Calculated properties

1. Al (aluminum) (Fm-3m), point defect He$_\text{i}$, a further low-energy defect structure, 4 Al adjacent to the He atom, which lies 1.72 Å from the closest ideal Al site: RPBE on rescaled r2SCAN geometries (remark: not checked against measurements) ZPE-uncorrected site energy measured from the r2SCAN-preferred helium site (6-fold coordinated by aluminum) 0.07 eV